Compound & Symmetry & System & Functional & Result \\
\hline
V2ReS6 & Cm & -1.5% uniaxial strain along [010] & r2SCAN+rVV10 & average volume per atom 16.9 Å³ per atom \\
LuTeF & Cmcm, orthorhombic & - & r2SCAN+D3(BJ) & formation enthalpy -2.79 eV per atom \\